Computed values

| compound | symmetry | system | theory | remark | result |
|---|---|---|---|---|---|
| amorphous 2:1:2 indium-gallium-zinc oxide | - | 11 non-hydroxyl O atoms (those within 4 Å of the defect) at interstitial H (charge -1; as a hydroxyl; nearest metals Zn at 2.3 Å, In at 2.5 Å, Zn at 2.5 Å, In at 2.6 Å and Ga at 2.7 Å) | DFT-r2SCAN | not checked against measurements; a learned potential made the glass; it may ionize in a larger cell; metals trap two of the electrons, and in HSE06 such forms are almost never as stable as charge +1; includes a lasting rearrangement of the glass; without the cell's charged background, about 0.2 eV higher per unit of positive charge | site-averaged initial-state O 1s CLBE shift relative to the same sites without the defect -0.04 eV |
| MgO (magnesium oxide) | - | hydrogen atom occupying an oxygen lattice site, charge +1, no free-carrier scattering, 1e20 defects/cm³ | HSE06 (partly with r2SCAN force constants) + T-matrix and Boltzmann transport | the same calculation in r2SCAN missed its lab check on dopants that give free carriers | mean phonon-defect scattering rate τ⁻¹ at 2 THz from the mass perturbation VM alone 0.030 ns⁻¹; mean phonon-defect scattering rate τ⁻¹ at 3 THz from the mass perturbation VM alone 0.14 ns⁻¹; mean phonon-defect scattering rate τ⁻¹ at 4 THz from the mass perturbation VM alone 0.37 ns⁻¹; mean phonon-defect scattering rate τ⁻¹ at 6 THz from the mass perturbation VM alone 1.2 ns⁻¹; mean phonon-defect scattering rate τ⁻¹ at 8 THz from the mass perturbation VM alone 1.5 ns⁻¹; mean phonon-defect scattering rate τ⁻¹ at 12 THz from the mass perturbation VM alone 16 ns⁻¹ |
| gas-phase dissociation SiMe3(OEt)⁺ → SiMe2(OEt) + CH3⁺ | - | - | ωB97M-V//ωB97X-D3(BJ) | not checked against measurements | D(0 K) 4.66 eV |
| tetragonal (P42/nmc) Hf0.5Zr0.5O2 with Sr on 6.25% of the cation sites and compensating vacancies on 3.12% of the O sites | - | stress-free, one quasi-random Hf15Zr15Sr2O62 cell | HSE06 on r2SCAN+rVV10 geometries | not checked against measurements; the tetragonal cell is distorted, and is tetragonal only on average | calculated band gap (counting any defect levels) 5.58 eV |
| gas-phase abstraction Ru(acac)2(CO)2 + H → Ru(CH3C(O)CHC(CH2)O)(acac)(CO)2 + H2 | - | acac: acetylacetonate | ωB97M-V//ωB97X-D3(BJ) | this method missed its lab check on transition metals' reaction enthalpies | 298 K reaction enthalpy -34.8 kJ mol⁻¹; reaction free energy ΔG at 100 °C and 1 bar -41.9 kJ mol⁻¹; reaction free energy ΔG at 200 °C and 1 bar -44.3 kJ mol⁻¹; reaction free energy ΔG at 300 °C and 1 bar -46.8 kJ mol⁻¹; reaction free energy ΔG at 400 °C and 1 bar -49.5 kJ mol⁻¹ |
| 4H-silicon carbide | No. 186 | hydrogen atom occupying a carbon lattice site, on the 2a site with 4 Si neighbours at a mean 1.89 Å | DFT-HSE06 | the host's gap may be too narrow | ε(+/3+) − Ev 0.84 eV; Ec − ε(+/3+) 2.29 eV; ε(0/+) − Ev 1.99 eV; Ec − ε(0/+) 1.15 eV; ε(-/0) − Ev 2.61 eV; Ec − ε(-/0) 0.53 eV |
| neutral S atom interacting with a neutral Ti atom in vacuum | - | lowest electronic state found, spin-unrestricted | scalar-relativistic CCSD(T) | unlike r2SCAN's | excess of α over β electrons at an interatomic distance of 1.2 Å 2; excess of α over β electrons at an interatomic distance of 1.3 Å 0.00; excess of α over β electrons at an interatomic distance of 1.4 Å 0.00; excess of α over β electrons at an interatomic distance of 1.5 Å 0.00; excess of α over β electrons at an interatomic distance of 1.6 Å 0.00 |
| diamond cubic Si | Fd-3m | Bi on Si's site, with the pure elements as reservoirs | r2SCAN with HSE06 band edges | not checked against measurements | E_form (EF at midgap) 1.43 eV; equilibrium charge state for a mid-gap Fermi level 1 e |
| GaN (gallium nitride) | - | hydrogen in an interstitial position complexed with a tin atom occupying a gallium lattice site, charge 0, Cs symmetry, local vibrational mode: the highest of 3, mainly a stretch of Sn-H | RPBE at r2SCAN's lattice | - | harmonic vibrational frequency (72-site supercell, single k-point) 1660 cm⁻¹ |
| diffusion of O along the coincidence interface between Cu(111) and N-terminated TiN(111) | - | matched at 4:3 surface cells, rotated by 30°, TiN strained by -2.4% and -2.4% | DFT-PBEsol | the same calculation in r2SCAN missed its lab check; an idealized interface | O interstitial migration barrier along [-101] 0.50 eV; O interstitial migration barrier along [1-21] 0.50 eV |
| InGaZnO4 (IGZO) | No. 10 | lithium atom occupying a zinc lattice site complexed with a hafnium atom occupying an indium lattice site, with its cations ordered, in its lowest form at each charge | DFT-HSE06 | the pair may not be bound; the supercell may bias an open shell's anisotropy; a charge isn't stable at this strain; not checked against measurements | CTL (+2/+1) referenced to the valence band edge, +2% in-plane biaxial strain on (001) -0.051 eV |
| gas-phase reaction W(C6H6)2 → W(C6H6) + C6H6 | - | - | a collision-limit estimate on r2SCAN-D4//PBE0-D3(BJ) | not checked against measurements; a ground state's spin is unsure | upper-bound log10 k(p→∞) at 200 °C, with k in s⁻¹ -22.5; upper-bound log10 k(p→∞) at 300 °C, with k in s⁻¹ -15.1; upper-bound log10 k(p→∞) at 400 °C, with k in s⁻¹ -10.0 |